Computed values

Q: What does DFT-PBEsol give for Ni substituting for Fe (next to 4 Co and 4 Fe) in Fe2CoGe in F-43m (1 in 16)?
A: The density of states N(E) averaged over approximately EF ± 0.4 eV is 0.664 states/eV per atom, the spin polarization P close to the Fermi level is -7.29 %, the net spin magnetisation per cell is 38.29 μB and the largest local magnetic moment (spin contribution) is 2.671 μB.

Task: estimate the PET-MAD-S 1.6 (machine-learned potential) result for Zn₄Cd₆SeSTe₈ in No. 1.
Answer: Voigt–Reuss–Hill shear modulus 17.39 GPa, isotropic Young's modulus in the Voigt–Reuss–Hill (VRH) scheme 46.07 GPa, maximum zone-centre phonon frequency ω_max of the modelled cell 275.2 cm^-1, alloy formation enthalpy from the Cm parent compounds Zn₂Cd₃SeTe₄ and Zn₂Cd₃STe₄ 0.201 meV atom⁻¹, Voigt-Reuss-Hill Poisson ratio ν_VRH 0.325 and longitudinal wave speed cL in a polycrystal 3.460 km s⁻¹

Task: estimate the hybrid DFT (HSE06) result for a zirconium atom occupying a vanadium lattice site in CsVN₂ in No. 227 (1/8 substitution) (remark: doubtful: the moment doesn't fit the electron count, so bands are partly filled on this k-mesh).
Answer: calculated largest Eg near the Fermi energy 1.223 eV, calculated HOMO-LUMO gap 0.000 eV, net spin magnetisation per cell 0.750 μB and largest local magnetic moment (spin contribution) 0.097 μB

Q: What does r2SCAN+rVV10 give for the (3 1 1) facet of L12 TiCo₃ (6.4 Å thick film) (remark: doubtful)?
A: The density of states N(E) averaged over approximately EF ± 0.2 eV is 0.744 states/eV per atom, the spin polarization P close to the Fermi level is -60.29 % and the largest local magnetic moment (spin contribution) is 1.895 μB.

Task: estimate the hybrid DFT (HSE06) result for the (0 0 1) facet of TiSnS₄ in No. 14 (12.2 Å thick film).
Answer: calculated direct gap Eg,dir 0.986 eV

Task: estimate the DFT (r2SCAN) result for B substituting for C (site 1 of 2) in Si7C in Cm (25% B).
Answer: lattice parameter a 13.71 angstrom, b lattice parameter 3.623 angstrom, lattice constant c 12.64 angstrom, average nearest-neighbor distance at the 4-coordinate dopant site 2.090 angstrom and atomic volume change ΔΩ/Ω0 0.735 %

Task: estimate the DFT-PBEsol result for a (11-20) surface slab of LiCrSe₂ (approximately 7 Å thick, {110} in cubic notation, with copper replacing the outermost lithium).
Answer: calculated bandgap 0.0 eV

Task: estimate the DFT (r2SCAN) result for Ti substituting for Ru in FeSi-type RuSi in P213 (1 in 16).
Answer: lattice parameter a 4.717 angstrom, average nearest-neighbor distance at the 13-coordinate dopant site 2.710 angstrom and atomic volume change ΔΩ/Ω0 0.469 %

Task: estimate the hybrid DFT (HSE06) result for Cs₂MgSnTe₄ in No. 121.
Answer: V/N 41 Å^3/atom

Task: estimate the hybrid DFT (HSE06) result for the (0 1 0) facet of ZrCoGa₂ in No. 63 (9.4 Å thick film).
Answer: E_vac − EF 3.5 eV

Q: What does SCAN+rVV10 give for a neutral palladium vacancy (next to 2 Ca, 8 Pd and 2 Y) in CaYPd₆ in No. 123 (32-atom cell, μi = μi(pure element)) (remark: doubtful: it includes the strain energy of another functional's geometry)?
A: The formation energy is 1.4 eV.

Q: What does DFT (r2SCAN) give for BaAu₃In₃ in No. 59?
A: The compression modulus is 67 GPa.

Task: estimate the hybrid DFT (HSE06) result for a hydrogen atom occupying an oxygen lattice site (site 2 of 2) in palladous sulfate in No. 15 (1/32 substitution) (remark: doubtful: it includes the strain energy of another functional's geometry).
Answer: ΔE_sub 2.9 eV

Task: estimate the MACE-MPA-0 (machine-learned potential) result for W₂PtAl₃ in No. 166.
Answer: Voigt–Reuss–Hill shear modulus 62.63 GPa, isotropic Young's modulus in the Voigt–Reuss–Hill (VRH) scheme 174.6 GPa, single-crystal elastic constant C11 346.3 GPa, single-crystal elastic constant C12 259.3 GPa, single-crystal elastic constant C13 216.3 GPa and single-crystal elastic constant C33 400.4 GPa

Q: What does TM give for Pt₄Ag₂Se₇S in No. 5 (large pair separation) (remark: doubtful: it includes the strain energy of another functional's geometry)?
A: The defect–defect interaction energy (negative if attractive) is 0.043 eV.

Task: estimate the DFT-PBEsol result for the (010) surface of Ag2SiTe3 in P21/c (7.3 Å film).
Answer: calculated direct gap Eg,dir 0.619 eV

Q: What does DFT (r2SCAN) give for a gallium atom occupying a germanium lattice site (next to 1 C) in Ge₅Si₉C₂ in No. 25 (1/20 substitution)?
A: The lattice parameter a is 3.697 angstrom, the b lattice parameter is 14.95 angstrom, the lattice constant c is 5.279 angstrom, the average distance from the dopant site to its nearest neighbor is 2.038 angstrom and the atomic volume change ΔΩ/Ω0 is -0.094 %.

Task: estimate the DFT (r2SCAN) result for Al₅GaSi₆P₆ in No. 8.
Answer: enthalpy of formation -0.4 eV per atom

Q: What does rev-vdW-DF2 give for YFeI in No. 12?
A: The density of states N(E) averaged over approximately EF ± 0.4 eV is 0.612 states/eV per atom, the spin polarization P close to the Fermi level is 11.03 % and the largest local magnetic moment (spin contribution) is 1.240 μB.

Q: What does DFT (r2SCAN) give for neutral antisite zinc on the germanium sublattice (5-fold site) in Sr₂ZnGa₄Ge₃ in No. 115 (30-atom host supercell)?
A: The mean radial displacement of the defect's first coordination shell (positive outward) is -0.080 angstrom and the maximum change in position of a host atom is 0.097 angstrom.

Task: estimate the DFT (r2SCAN) result for a germanium atom occupying an oxygen lattice site (6-fold site) in A-lanthanum sesquioxide (1/18 substitution).
Answer: net spin magnetisation per cell 2 μB

Q: What does hybrid DFT (HSE06) give for a sodium atom occupying an aluminum lattice site (site 2 of 2) in D022 niobium trialuminide (with 6.67% sodium)?
A: The density of states N(E) averaged over approximately EF ± 0.4 eV is 0.299 states/eV per atom.

Q: What does hybrid DFT (HSE06) give for Cs₄KRb₃Hg₄Te₄ in No. 16?
A: The V/N is 44 Å^3/atom.

Task: estimate the r2SCAN+rVV10 result for the (110) surface of Co5GeSi4 in P4/m (13.6 Å film).
Answer: density of states N(E) averaged over approximately EF ± 0.2 eV 0.374 states/eV per atom

Task: estimate the hybrid DFT (HSE06) result for a neutral Si vacancy (site 2 of 2) in Sn3Ge3Si2 in R3m (32-atom cell) (remark: doubtful: a label or description may not fit the structure that was computed).
Answer: density of states N(E) averaged over approximately EF ± 0.4 eV 0.175 states/eV per atom

Task: estimate the HSEsol result for the (1 0 0) facet of dicalcium plumbide in No. 62 (11.0 Å thick film).
Answer: E_vac − E_VBM 2.9 eV

Task: estimate the DFT (LDA) result for a lithium atom occupying a sodium lattice site in NaO₄I in No. 15 (1/4 substitution) (remark: doubtful: it includes the strain energy of another functional's geometry).
Answer: ΔE_sub 0.3 eV

Task: estimate the GAM result for ScNi₂AsO₆ in No. 146.
Answer: calculated largest Eg near the Fermi energy 1.039 eV and calculated HOMO-LUMO gap 1.039 eV

Task: estimate the hybrid DFT (HSE06) result for MgTiZn2 in P4/mmm.
Answer: density of states N(E) averaged over approximately EF ± 0.4 eV 0.411 states/eV per atom

Task: estimate the DFT (r2SCAN) result for the (1 0 1) facet of Rh₃Si in No. 140 (10.8 Å thick film).
Answer: surface energy γ 2.1 J m-2

Q: What does r2SCAN+D3(BJ) give for a neutral indium vacancy (site 2 of 5) in In₅Al₃As₈ in No. 8 (32-atom host supercell)?
A: The net spin magnetisation per cell is 0.958 μB and the largest local magnetic moment (spin contribution) is 0.376 μB.

Q: What does mBEEF give for neutral antisite platinum on the sulfur sublattice in a sheet of platinum disulphide (36-atom host supercell) (remark: doubtful)?
A: The conduction band minimum below the vacuum level is 4.6 eV.